Simulation summary

When the mean spectrum of 8 random O atoms in amorphous mixed oxide of indium, gallium and zinc in the atomic proportions 3:2:1 (defect-free, quenched sample 4, 1 eV broadening, energy scale calibrated to ZnO's measured peak) is calculated with r²SCAN with a full core hole (remark: not checked against measurements; a learned potential made the glass), the peak cross-section of the O K-edge absorption (the only peak) is 1.00 Mb.